Calculated properties

tetragonal SnY5Se4 [I4/m, #87]
functional: LDA
density of states N(E) averaged over approximately E_F ± 0.2 eV: 0.434 states/eV per atom

tetragonal AlLuH4F2 [I4/mmm, #139]
functional: r²SCAN
volume per atom: 13.8 Å^3/atom

triclinic ZnLiBO3 [P-1, #2], neutral lithium self-interstitial (Li_i), 48-atom cell, chemical potentials of the pure elements
functional: r²SCAN+D3(BJ)
formation energy E_f: 1.01 eV

La4YAu5 [P4/mmm]
functional: WC
calculated energy gap: 0.00 eV

WMn2Ga [Fm-3m], (110) surface, 6.2 Å film
functional: HSE06
remark: doubtful
workfunction: 4.81 eV

trigonal HfRb2F6 [P-3m1, #164], rubidium-site cesium (Cs_Rb), substituted fraction x = 1/6
functional: LDA
remark: doubtful: it includes the strain energy of another functional's geometry
energy of substitution: -0.04 eV

rhombohedral Al4Pt2Rh [R-3m, #166]
functional: PBEsol
volume per atom: 15.0 Å^3/atom

rhombohedral CuGdO3 [R-3c, #167], copper-site zinc (Zn_Cu), substituted fraction x = 1/8
functional: r²SCAN
remark: doubtful: the cells may be in different spin or electronic states, so their differences needn't come from the stated change
density of states N(E) averaged over approximately E_F ± 0.4 eV: 0.126 states/eV per atom
spin polarization near the Fermi level: 42.63 %
net μ_spin per cell: 57 μB

monoclinic Cd4S3Te [Cm, #8], tellurium-site bromine (Br_Te), substituted fraction x = 1/4
functional: r²SCAN
lattice parameter a: 15.85 Å
b-axis length: 4.272 Å
lattice constant c: 7.427 Å
average distance from the dopant site to its 4 nearest neighbors: 2.875 Å
relative change in volume per atom: 0.544 %

InGa6P5As2 [R3m], neutral P vacancy (site 5 of 5), 42-atom cell
functional: r²SCANh
remark: doubtful
net μ_spin per cell: 1 μB
maximum local spin moment: 0.132 μB

Au2In [I4/mcm], (101) surface, 6.8 Å film
functional: HSE12s
calculated energy gap: 0.00 eV

monoclinic MnGeCl4 [C2/m, #12], neutral vacant manganese site (Va_Mn), 36-site supercell
functional: PBEsol+DMFT
maximum dynamically screened moment of a d shell in the paramagnetic state: 4.858 μB
largest equal-time local magnetic moment of any d shell: 4.872 μB

trigonal In6Ni3Pd [P3m1, #156], (11-20) surface, thickness t = 6.6 Å
functional: r²SCAN
remark: doubtful
density of states N(E) averaged over approximately E_F ± 0.2 eV: 0.462 states/eV per atom

monoclinic Al2Se5 [C2/m, #12], ultrathin sheet, 2L
functional: HSE06+D3
calculated energy gap: 2.31 eV

cubic Ra3BaF8 [Pm-3m, #221]
functional: r²SCAN
hole effective mass (harmonic mean over directions): 3.338 m_0
Hill shear modulus: 22.96 GPa
aggregate Young's modulus Y (VRH): 60.70 GPa
energy relative to the composition-weighted average of RaF2 and BaF2 in their Fm-3m forms: 2.340 meV per atom
polycrystalline Poisson's ratio ν (Hill average): 0.322
v_L (polycrystal): 3.724 km/s

RbAmO2F2 [R-3m], (11-20) surface, 6.3 Å film
functional: PBEsol
net magnetization: 0.67 Bohr magnetons per atom

O3-CrLiO2, oxygen-site phosphorus (P_O), substituted fraction x = 1/14
functional: r²SCAN
remark: not the ground state
calculated largest eigenvalue gap in the neighborhood of the Fermi level: 1.266 eV
calculated HOMO-LUMO energy gap ΔE_HL: 0.000 eV

La5Ru3Al2 [I213], Ir substituting for Ru, 1 in 12
functional: vdW-DF3-opt2
energy of substitution: -0.92 eV

orthorhombic Al4Ga3AgCa2 [C222, #21]
functional: rMS-RPBEl
density of states N(E) averaged over approximately E_F ± 0.4 eV: 0.274 states/eV per atom

triclinic Pb2Se5 [P1, #1], neutral vacant selenium site (Va_Se) (site 4 of 5), 35-atom host supercell, Pb-rich regime
functional: HSE06
formation energy E_f: -0.08 eV

rock-salt HfC, hafnium-site palladium (Pd_Hf), Pd doping level: 12.5%
functional: TPSS
density of states N(E) averaged over approximately E_F ± 0.4 eV: 0.159 states/eV per atom

MgV2O5 [Cmcm]
functional: DD-RSH-CAM
remark: doubtful
calculated largest eigenvalue gap in the neighborhood of the Fermi level: 6.013 eV

In3Bi3Te5Se [Cm]
functional: r²SCAN
v_L (polycrystal): 2.286 km/s
polycrystalline transverse sound velocity: 1.261 km/s
elastic Debye temperature θ_D: 128.3 K

monoclinic YNaP2O7 [P21, #4]
functional: HSE06
calculated largest eigenvalue gap in the neighborhood of the Fermi level: 7.154 eV
calculated HOMO-LUMO energy gap ΔE_HL: 7.154 eV